Computed values

monoclinic SrCoSbO5 (space group No. 15)
functional: r2SCAN+U and HSE06
electronic permittivity: 4.09
ionic permittivity: 13.0
refractive index: 2.02
birefringence: 0.170
reflectance below the gap: 0.115
electronic polarisability: 13.0 Å³ per formula unit

monoclinic Na4MgGe2Se6 (space group No. 5)
functional: r2SCAN
electronic permittivity: 5.09
ionic permittivity: 5.58
refractive index: 2.26
birefringence: 0.146
reflectance below the gap: 0.149
electronic polarisability: 43.4 Å³ per formula unit

orthorhombic Cu2CdGeTe2S2 (space group No. 42)
functional: HSE06
electronic permittivity: 8.67
refractive index: 2.95
birefringence: 0.161
reflectance below the gap: 0.243
electronic polarisability: 32.9 Å³ per formula unit

N2TeSe2 (space group C2/m)
functional: r2SCAN and r2SCAN+rVV10
electronic permittivity: 10.8
ionic permittivity: 61.1
refractive index: 3.29
birefringence: 2.051
reflectance below the gap: 0.285
electronic polarisability: 23.6 Å³ per formula unit